Si5GeAs3P3, sheet; DFT (PBE); alloy formation energy referenced to the corresponding Ge2AsP and Si2AsP sheets 4.195 meV atom⁻¹